{"compound": "3C-carborundum", "space_group": "F-43m, No. 216", "system": "O-on-C substitution, charge +2, no free-carrier scattering, 1e20 defects/cm³", "method": "HSE06 (partly with r2SCAN force constants) + T-matrix and Boltzmann transport", "remark": "the same calculation in r2SCAN missed its lab check on dopants that give free carriers; the defect's scattering is probably a little low; may not be converged in the phonon mesh", "lattice thermal conductivity at 300 K with defect scattering from force-constant changes only [W m⁻¹ K⁻¹]": 293}